formula & case & functional & remark & result \\
\hline
a free-standing (-111) film of 5 cation layers cut from monoclinic (P21/c) ZrO2 & with 6 H2O taken up on each face per 44 Å² cell & r2SCAN+rVV10 & not checked against measurements & out-of-plane distance between metal-ion layers 1 and 2, numbered from each free surface and averaged over the two 3.167 Å; out-of-plane distance between metal-ion layers 2 and 3, numbered from each free surface and averaged over the two 3.171 Å \\
unsupported 6-cation-layer Hf0.5Zr0.5O2 (100) slab cleaved from the centrosymmetric orthorhombic Pbcn phase & indexing basis (a, b, c) = (4.9, 5.7, 5.2) Å, interleaved Hf and Zr planes, ε∥ = +3% (biaxial), both faces bare & r2SCAN+rVV10 & not checked against measurements & out-of-plane distance between metal-ion layers 1 and 2, numbered from each free surface and averaged over the two 2.379 Å; out-of-plane distance between metal-ion layers 2 and 3, numbered from each free surface and averaged over the two 2.389 Å; out-of-plane distance between metal-ion layers 3 and 4, numbered from each free surface and averaged over the two 2.389 Å \\
free-standing (101) slab of polar orthorhombic (Pca21) HfO2 with 8 cation layers & polar axis along c, under +3% biaxial strain, 1 OH⁻ adsorbed on the positive surface and 1 H⁺ on the negative surface per 39 Å² cell & r2SCAN+rVV10 & not checked against measurements & vertical distance from cation layer 1 to cation layer 2, counted from the surface with positive bound charge 1.319 Å; vertical distance from cation layer 2 to cation layer 3, counted from the surface with positive bound charge 1.958 Å; vertical distance from cation layer 3 to cation layer 4, counted from the surface with positive bound charge 1.713 Å; vertical distance from cation layer 4 to cation layer 5, counted from the surface with positive bound charge 1.807 Å; vertical distance from cation layer 5 to cation layer 6, counted from the surface with positive bound charge 1.725 Å; vertical distance from cation layer 6 to cation layer 7, counted from the surface with positive bound charge 1.889 Å \\